formula  space group  system  method  remark  formation energy [eV]
intermetallic Hf4RhAu  P4/mmm  neutral V_Rh, 24-atom cell, chemical potentials of the pure elements  mBEEF  doubtful: it includes the strain energy of another functional's geometry  2.8
Ba4Au5Ge3  Cm  neutral Au-on-Ge antisite (next to 2 Au and 1 Ge), 36-atom cell, from the pure elements  hybrid DFT (HSE06)  doubtful: it includes the strain energy of another functional's geometry  0.1